## Y5Al3 (space group I4/mcm)
r2SCAN results
states at the Fermi level per eV per atom of its element (Y 4d): 0.88
states at the Fermi level per eV per atom of its element (Al 3p): 0.34

## Ba6Sb2NSe (space group P2_1/c)
r2SCAN+rVV10 results
states at the Fermi level per eV per atom of its element (Ba 5d): 0.47
states at the Fermi level per eV per atom of its element (Sb 5s): 0.016
states at the Fermi level per eV per atom of its element (Sb 5p): 0.12
states at the Fermi level per eV per atom of its element (N 2p): 0.028
states at the Fermi level per eV per atom of its element (Se 4p): 0.032

## Mo10Rb3O30 (space group C2/m)
r2SCAN+U results
states at the Fermi level per eV per atom of its element (Mo 4d): 0.036
states at the Fermi level per eV per atom of its element (O 2p): 0.007

## AlCaSr2 (space group P4/mmm)
r2SCAN results
states at the Fermi level per eV per atom of its element (Sr 4d): 0.61
states at the Fermi level per eV per atom of its element (Ca 3d): 0.58
states at the Fermi level per eV per atom of its element (Al 3p): 0.66